First-principles data

(001)-oriented ZrCo2B2 surface (I4/mmm)
functional: r²SCAN
remark: on the B side of (001), N next to B, H to B and Co
kinetic barrier to dissociation of surface-bound NH3 with the r2SCAN meta-GGA: 1.01 eV
ETS(NH3 dissociation, r²SCAN): -0.3 eV

Y5Si2Sb2 (Cmce)
functional: r²SCAN
modulus of rigidity (G): 39 GPa
Young's modulus of elasticity: 97 GPa

Tl16Hg7WTe16 (P1)
functional: r²SCAN
bulk modulus: 18 GPa

SrGa4O7 (C2/c)
functional: r2SCAN (on a learned potential's structures, which DFT didn't relax again where its forces were small, with any size correction from that potential's own relaxations)
remark: here with no correction for the supercell's size
3D percolation barrier for interstitial H migration: 1.103 eV

Ni2GaO4 (Fd-3m)
functional: r²SCAN
volume per atom: 9.8 A^3/atom

IrSiTe (Pbca)
functional: r²SCAN
ion-clamped dielectric constant (r²SCAN): 16.76

Ga3AsTe2Se (Cm), neutral Se vacancy, Se-rich
functional: r2SCAN+rVV10
formation energy: 1.88 eV

Ca2PbSi3O9 (P-1)
functional: G0W0 with spin-orbit coupling
theoretical band gap: 6.68 eV

ScNbNi6 (P63/mmc)
functional: r²SCAN
ρ: 8.40 g/cm3
ΔE vs. competing phases: -29 meV per atom
cohesive energy: 5.17 eV per atom
electronic DOS g(EF): 0.24 per eV per atom

(100)-oriented Ba2GaGeP surface (P21/m)
functional: r²SCAN
VBM depth below vacuum: 2.69 eV

AgAl3As2Te2 (P-4m2)
functional: HSE
theoretical direct band gap: 1.67 eV
bandgap calculated with spin–orbit coupling (SOC): 1.51 eV
ρ: 4.63 g/cm3
ΔE vs. competing phases: 33 meV per atom

MgZr2N3 (Pnma)
functional: r²SCAN
ρ: 5.95 g/cm3
ΔE vs. competing phases: 5 meV per atom
cohesive energy: 6.32 eV per atom
electronic DOS g(EF): 0.16 per eV per atom

ZnBeSe2 (I-42d)
functional: r²SCAN
ρ: 4.88 g/cm3
ΔE vs. competing phases: 10 meV per atom
cohesive energy: 3.47 eV per atom

(001)-oriented MgCdSn2P4 surface (I-4)
functional: r2SCAN+rVV10
E_surf: 0.93 J/m2

Cd12Zn3SnS16 (I-43m), spin polarization neglected
functional: r2SCANh
volume per atom: 24.5 A^3/atom

NaCu4Sb2 (R-3m)
functional: r²SCAN
ρ: 6.55 g/cm3
ΔE vs. competing phases: 10 meV per atom
cohesive energy: 3.23 eV per atom
electronic DOS g(EF): 0.24 per eV per atom

Zr3Sb (I-4)
functional: r²SCAN
bulk modulus: 110 GPa

Y2W3Si4 (Pnma)
functional: r²SCAN
E_form: -0.54 eV per atom

FeTa3S6 (P6322)
functional: r²SCAN
theoretical band gap: 0.00 eV
experimental value: band gap 0 eV (metallic, no gap)

Ta5Ga3 (I4/mcm)
functional: r²SCAN
volume per atom: 16.6 A^3/atom

CrTiSbO6 (P42nm)
functional: r2SCAN+U
bulk modulus: 224 GPa

(0001)-oriented Rb2K3AuAs2 surface (P63/mmc)
functional: r²SCAN
DFT-r2SCAN adsorption energy of atomic hydrogen: 0.29 eV
DFT-r2SCAN adsorption energy of atomic oxygen: -0.05 eV
r2SCAN adsorption energy of H relative to that of O: 0.35 eV

LiNi2P2 (I4/mmm)
functional: r²SCAN
net magnetic moment μ: 0.00 μ_B/atom

inverse Heusler Fe2CoSi (F-43m), (110) surface
functional: RPBE
H adsorption energy (RPBE): -0.67 eV
S adsorption energy (RPBE): -2.22 eV
DFT-RPBE ΔΔE_ads(H − S): 1.55 eV